{"compound": "SrZn11", "space_group": "I41/amd", "system": "(210) facet", "method": "r²SCAN", "surface formation energy [J/m²]": 1.0}
{"compound": "β-silver orthovanadate", "method": "HSE06", "calculated minimum vertical gap between the valence and conduction bands [eV]": 2.36}
{"compound": "Sc2HfPt3SnSb2", "space_group": "Cmc21", "method": "r2SCAN+rVV10", "magnetic moment per atom [μ_B/atom]": 0.0}
{"compound": "Y2Si3", "space_group": "Cmcm", "system": "(111) facet", "method": "r²SCAN", "surface formation energy [J/m²]": 0.9}
{"compound": "Cu16Sb2Si7Se23", "space_group": "P1", "system": "(-111) facet", "method": "r²SCAN", "surface formation energy [J/m²]": 0.3}
{"compound": "Al2GeTe", "space_group": "I-42d", "method": "HSE06", "calculated VBM–CBM gap [eV]": 1.6}
{"compound": "Y7Th2C3N3F6", "space_group": "P3m1", "method": "r²SCAN", "crystallographic density D_x [g/cc]": 6.63, "E_hull (compound itself excluded from the hull) [meV atom⁻¹]": 31, "cohesive energy (E_coh) [eV per atom]": 6.38, "DOS at the Fermi level [per eV per atom]": 0.15}
{"compound": "NaAuIn3Pb", "space_group": "P4/nmm", "method": "r²SCAN", "shear modulus μ [GPa]": 13, "elastic modulus (E) [GPa]": 36}
{"compound": "Ba4Mg3Al4O12", "space_group": "I4/mmm", "method": "r²SCAN", "calculated minimum vertical gap between the valence and conduction bands [eV]": 1.73}
{"compound": "AgNb3F18", "space_group": "R-3", "method": "HSE06", "calculated VBM–CBM gap [eV]": 2.9}
{"compound": "LiAg3Ta4O12", "space_group": "Pm", "method": "r²SCAN", "crystallographic density D_x [g/cc]": 8.68, "E_hull (compound itself excluded from the hull) [meV atom⁻¹]": 17, "cohesive energy (E_coh) [eV per atom]": 6.20}
{"compound": "TlIn3Se4", "space_group": "I422", "system": "(100) surface", "method": "r2SCAN+rVV10", "surface formation energy [J/m²]": 0.3}
{"compound": "Mg3V4Ru8Ge", "space_group": "Pm-3m", "method": "PBEsol", "crystallographic density D_x [g/cc]": 8.92, "E_hull (compound itself excluded from the hull) [meV atom⁻¹]": 41, "DOS at the Fermi level [per eV per atom]": 0.57}
{"compound": "HfZr2O6", "space_group": "P21/c", "system": "O vacancy", "method": "the study of a defect (r2SCAN, against HSE06's band edges)", "oxygen vacancy formation energy (oxygen-poor limit, E_F at midgap) [eV]": -1.13}
{"compound": "K24Hg4BiAsTe10", "space_group": "R3m", "method": "r2SCAN+rVV10", "volume [Å³ per atom]": 41}
{"compound": "LaZr4(CN2)2N5", "space_group": "R3m", "method": "r²SCAN", "crystallographic density D_x [g/cc]": 5.09, "E_hull (compound itself excluded from the hull) [meV atom⁻¹]": 66, "cohesive energy (E_coh) [eV per atom]": 6.64}